crystal	space group	system	method	result	experimental value
Sc5ZnSb3	P63/mcm	-	r2SCAN+rVV10	shear modulus 49 GPa; Young's modulus 122 GPa	-
ThSiS4	I41/amd	-	DFT-HSE06	calculated band gap 2.58 eV	-
TiMoAl2Si2	F222	-	DFT-r2SCAN	density 4.82 g/cm³; cohesive energy 4.85 eV/atom; states at Fermi level 0.404 per eV per atom	-
Zr2Ag2Al	I4/mmm	-	DFT-r2SCAN	net moment 0.00 μB per atom	-
SrGdO2F	Pnma	-	DFT-HSE06	calculated band gap 4.79 eV	-
Ti2CoAl3	P-4m2	-	DFT-r2SCAN	density 4.41 g/cm³; energy above competing phases 41 meV/atom; cohesive energy 4.61 eV/atom; states at Fermi level 0.37 per eV per atom	-
SrCuZnGaSe2S2	P31	-	DFT-r2SCAN	bulk modulus 57 GPa	-
BaCHF2 (0001)	P-3	-	r2SCAN+rVV10	ionization potential 4.80 eV	-
Sc(TeO3)(OH)	P21/m	-	vdW-DF-cx	density 4.30 g/cm³; energy above competing phases 43 meV/atom	-
MoO3 (molybdenum(VI) oxide)	P212121	-	DFT-r2SCAN	energy of formation -1.95 eV per atom	MoO3 (Pnma): formation enthalpy -180 kcal/mol
GeNb2MoS6	P6322	-	DFT-r2SCAN	energy of formation -1.03 eV per atom	-
Re6C2N (310)	Cmcm	-	DFT-r2SCAN	surface energy 3.26 J/m²	-
Rb2LiCuMg2Te3Se	P1	-	r2SCAN+rVV10	density 4.29 g/cm³; energy above competing phases 25 meV/atom; cohesive energy 3.23 eV/atom	-
Y3RhC4	C2/m	-	r2SCAN+rVV10	energy of formation -0.43 eV per atom	-
Cs2MgGeTe2Se2	C2/c	-	HSE06+D3	energy of formation -0.99 eV per atom	-
ScIrO4	P21/c	-	DFT-r2SCAN	energy of formation -2.06 eV per atom	-
Mg2InPN4 (102)	I-42m	-	r2SCAN+rVV10	surface energy 2.04 J/m²	-
olivine-type CaYGaO4	Pnma	-	r2SCAN+rVV10	density 4.47 g/cm³; energy above competing phases -1 meV/atom; cohesive energy 6.14 eV/atom	-
Rb2BiInS4	P2/c	-	r2SCAN+rVV10	density 4.83 g/cm³; energy above competing phases 37 meV/atom; cohesive energy 3.41 eV/atom	-
Sc7O3N4 (01-12)	R3m	-	DFT-r2SCAN	surface energy 1.06 J/m²	-
Be3GaAlSi6O18	P-31c	-	DFT-r2SCAN	density 2.81 g/cm³; energy above competing phases 2 meV/atom; cohesive energy 6.31 eV/atom	-
ordered Hf0.25Ti0.75C	R-3m	-	DFT-r2SCAN	calculated band gap 0.00 eV	-
SrMn2N4	I422	-	DFT-r2SCAN	shear modulus 36 GPa; Young's modulus 92 GPa	-
WBSe3	R3m	-	HSE06+D3	calculated least direct gap 2.24 eV; calculated band gap with spin-orbit coupling 1.37 eV; density 8.19 g/cm³; energy above competing phases 10 meV/atom	-
Mg3V2O8 (magnesium orthovanadate)	Cmce	-	DFT-r2SCAN	density 3.52 g/cm³; energy above competing phases -28 meV/atom; cohesive energy 5.70 eV/atom	density 3.473 g/cm³ (orthorhombic, calculated from X-ray cell)
CaY4O4TeF4	P4/mmm	-	DFT-r2SCAN	volume 15.4 Å³ per atom	-
Ra2PO2N2H	P212121	(001) surface	band alignment in G0W0 (on r2SCAN's bands)	ionisation energy by G0W0 at the most stable face 3.95 eV; electron affinity by G0W0 -1.22 eV	-
Ba2ZnP2	Ibam	-	DFT-r2SCAN	volume 28.7 Å³ per atom	-
filled skutterudite LaRu4As12	Im-3	-	DFT-r2SCAN	shear modulus 82 GPa; Young's modulus 205 GPa	-
BaLaScO4	Pnma	-	a calculation of effective masses (r2SCAN on HSE06's structure, without spin-orbit coupling)	density-of-states mass of the electrons 0.83 mₑ; density-of-states mass of the holes 4.67 mₑ; mean hole mass 2.55 mₑ; electrons' least distance to the next band, among the states near their edge 0.19 eV; electron mass in the lightest direction 0.61 mₑ; electron mass in the heaviest direction 1.29 mₑ	-
TiTa2Sn2C2	P-3m1	(0001) surface	DFT-r2SCAN	surface energy 0.11 J/m²	-
BeAl2O4 (beryllium aluminum oxide)	R-3	-	DFT-r2SCAN	net moment 0.00 μB per atom	-